Simulation summary

Sb₂Te₃, PKA on the Sb sublattice, tetradymite, 6 Te neighbours, 140 atoms, 0 K, r2SCAN+rVV10 lattice, kick direction [-1 0.39 0.61 0.14], 19° off the nearest bond, impact parameter 1.0 Å at the Te atom 2.8 Å downstream, one simulation after a 20.6 eV kick | r2SCAN molecular dynamics | excess potential energy over the defect-free crystal at t = 859.51 fs: 7.80 eV | excess potential energy over the defect-free crystal at t = 1294.51 fs: 6.92 eV
InGaAs₂, PKA on the In sublattice, CuAu-ordered zinc blende, PKA bonded to 4 As, 144-atom supercell, 0 K, recoil ≈3° off [111], 2° from the nearest bond direction, impact parameter 0.1 Å to the As atom 2.6 Å ahead, single trajectory at E_PKA = 10.9 eV | HSE06 on r2SCAN geometries (remark: not checked against measurements) | excess potential energy ΔE_pot over the pristine lattice at the trajectory's highest-energy snapshot: 9.10 eV
MoS2, recoiling S atom, 2H polytype, bonded to 3 Mo, 150-atom cell at 0 K, at r2SCAN+rVV10's lattice, kicked along [0.7 0.3 -1 0.48], 31° from pointing at a bonded neighbour, on a line that passes 0.8 Å from the S atom 4.4 Å ahead, one trajectory after a recoil of 51.4 eV | r2SCAN molecular dynamics | excess potential energy over the defect-free crystal at t = 442.21 fs: 26.15 eV | excess potential energy over the defect-free crystal at t = 665.53 fs: 23.29 eV | excess potential energy over the defect-free crystal at t = 992.02 fs: 18.30 eV